Simulation summary

- Na2ReO4F (P4222): PBE volume per atom 30 Å³ per atom
- Y-Rh-In compound YRh3In2 (P-3m1, No. 164), without spin polarization: r2SCAN volume per atom 17 Å³ per atom
- bismuth iridium iodide (Bi4IrI3) (C2/m, No. 12): r2SCAN+rVV10 density 8.23 g/cm^3, formation energy with respect to competing phases 47 meV/atom, cohesive energy (E_coh) 3.00 eV per atom
- cesium manganese fluoride (Cs7Mn2F11) (I4/mmm, No. 139): r2SCAN+U density 4.71 g/cm^3, formation energy with respect to competing phases 2 meV/atom